When Pd2Hg2Al [Cmmm] is calculated with r2SCAN, the density is 12.15 g/cc, the E_hull (compound itself excluded from the hull) is 24 meV per atom and the DOS(EF) is 0.31 per eV per atom.
We ran r2SCAN on Ag2 O7 Ru2 [Imma] and found that its density is 6.85 g/cc, its E_coh per atom is 4.21 eV atom⁻¹ and its DOS(EF) is 0.38 per eV per atom.
When Li5 Mo7 N12 [Cmc21] is calculated with r2SCAN, the density is 6.46 g/cc, the E_hull (compound itself excluded from the hull) is 9 meV per atom, the E_coh per atom is 5.14 eV atom⁻¹ and the DOS(EF) is 0.12 per eV per atom.
When Sb1 Sc1 Y1 [P4/nmm] is calculated with r2SCAN+rVV10, the density is 5.56 g/cc, the E_hull (compound itself excluded from the hull) is -51 meV per atom, the E_coh per atom is 4.81 eV atom⁻¹ and the DOS(EF) is 0.63 per eV per atom.
We ran r2SCAN on Fe2P-type Pd2Si and found that its density is 9.45 g/cc, its E_hull (compound itself excluded from the hull) is -102 meV per atom, its E_coh per atom is 4.97 eV atom⁻¹ and its DOS(EF) is 0.19 per eV per atom. Measurements on it find a density of 9.46 g/cm³ (hexagonal, large cell).
When LiGdHg10Se4S8 [P1] is calculated with r2SCAN+rVV10, the density is 7.49 g/cc, the E_hull (compound itself excluded from the hull) is 85 meV per atom and the E_coh per atom is 2.50 eV atom⁻¹.
We ran r2SCAN+rVV10 on Cs1 Gd1 Lu1 O4 Rb1 [Pmma] and found that its density is 7.34 g/cc, its E_hull (compound itself excluded from the hull) is 15 meV per atom and its E_coh per atom is 5.68 eV atom⁻¹.
When Hf7 Ir2 N6 [R-3m] is calculated with r2SCAN, the density is 14.89 g/cc, the E_hull (compound itself excluded from the hull) is 149 meV per atom, the E_coh per atom is 7.40 eV atom⁻¹ and the DOS(EF) is 0.37 per eV per atom.
When Mg4NbV3F16 [Immm] is calculated with r2SCAN+U, the density is 3.74 g/cc.
We ran r2SCAN on N1 Sc2 [R-3m] and found that its density is 3.60 g/cc, its E_hull (compound itself excluded from the hull) is 49 meV per atom, its E_coh per atom is 5.70 eV atom⁻¹ and its DOS(EF) is 0.74 per eV per atom.
When Ag1 Ga2 H1 O4 [Pmn21] is calculated with r2SCAN, the density is 6.27 g/cc, the E_hull (compound itself excluded from the hull) is 15 meV per atom and the E_coh per atom is 4.34 eV atom⁻¹.
When Bi1 N1 Ti2 [Pmmn] is calculated with r2SCAN, the density is 7.58 g/cc, the E_hull (compound itself excluded from the hull) is 27 meV per atom, the E_coh per atom is 5.20 eV atom⁻¹ and the DOS(EF) is 0.67 per eV per atom.
When Cs17 Li1 Pr18 S36 [P3m1] is calculated with HSEsol, the density is 4.47 g/cc and the E_hull (compound itself excluded from the hull) is 7 meV per atom.
When Fe1 O4 W1 [Cmmm] is calculated with r2SCAN+U, the density is 7.67 g/cc and the E_hull (compound itself excluded from the hull) is 79 meV per atom. Experimentally, Fe1 O4 W1 (ferberite, P2/c) has a density of 7.51 g/cm³.
When Ti4Ta2Ge3C4 [P-6m2] is calculated with r2SCAN, the density is 7.99 g/cc, the E_hull (compound itself excluded from the hull) is -4 meV per atom, the E_coh per atom is 6.69 eV atom⁻¹ and the DOS(EF) is 0.29 per eV per atom.
When tetradymite-type Sb2Te2Se [R-3m] is calculated with rev-vdW-DF2, the density is 6.21 g/cc, the E_hull (compound itself excluded from the hull) is -16 meV per atom and the DOS(EF) is 0.00 per eV per atom.